When TiAl (P4/mmm) (L10 structure, in tension along [100], other stresses relaxed) is calculated with r2SCAN (remark: this method missed its lab check; run without spin, though a magnetic state lies lower at the highest stress; in r2SCAN an instability sets in before the peak), the ideal strength to Young's modulus ratio is 0.133.